Simulation summary

## MoS2 (molybdenum disulfide) [Pa-3, no. 205], P = 2 GPa
HSE06 results
remark: doubtful: it includes the strain energy of another functional's geometry
enthalpy relative to the 1T phase: 116.9 meV atom⁻¹